Simulation summary

compound, space group, system, method, remark, net spin moment [μB/atom]
Co3VTi2Si3, Amm2, -, DFT-PBE, -, 0.13
HfRuN2, P4/mmm, -, DFT-PBEsol, -, 0.10
FeMnCdPb, P4mm, at 6 GPa, WC, -, 1.41
MnCo2Fe, Pmmm, with the lattice vectors of FeCo2Pt, DFT-PBE, -, 2.20
ZnFe6Si, P2/m, +1.6% uniaxial strain parallel to [100], DFT-PBE, -, 1.67
GeCrTe3, -, "isolated sheet, +1% in-plane biaxial strain", DFT (r2SCAN), -, 0.60
VWS2Se2, P3m1, "+2% (0001) biaxial strain, out-of-plane dimension fixed", vdW-DF-cx, -, 0.13
Ni5Pt4Fe2Mn, Pmmm, +2% uniaxial strain parallel to [100], DFT-PBEsol, -, 1.18
Mn3OF5, P-1, "+4.5% (001) biaxial strain, out-of-plane dimension fixed", DFT-PBEsol, not the ground state, 1.56
CoW7, C2/m, with the lattice vectors of W7Mo, DFT (r2SCAN), -, 0.28
FeCaOS, Cmc21, "-1.5% (001) biaxial strain, out-of-plane dimension fixed", DFT-PBE, -, 0.00
VGaTe4, P2/m, -, DFT (r2SCAN), -, 0.00
VCdLa2O6, P21/c, -, PBE+U, -, 0.10
Co4Zr2Gd2Ge7, I4/mmm, -, PBE+U, -, 0.97
Ti7FeK3O17, Cm, -, DFT (r2SCAN), -, 0.18
Fe2CoPt5, P4/mmm, on the lattice of Fe2CoNi5, DFT-PBE, -, 0.92
TaVO4, Cmmm, (100) plane strained biaxially by +1%, DFT (r2SCAN), -, 0.33
CdCo3N, Pm-3m, -, DFT-PBEsol, -, 0.61
AlCrBr6, -, "isolated sheet, with the lattice vectors of CrFeBr6", DFT-PBE, -, 0.38
CoCdF4, Cmmm, [001]–[100] shear strain: +4.5%, DFT-PBEsol, -, 0.50
TaNbMn2Ru4, R-3m, -2% biaxial strain in the (0001) plane, DFT-PBE, -, 1.01
Ba2MnInF9, P21, -, DFT (r2SCAN), -, 0.38
FeCoPdIr, Pmmm, -, BLYP, -, 1.17
FeNi2ZnAl2, Pm, -1% uniaxial strain along [001], DFT-PBE, -, 0.05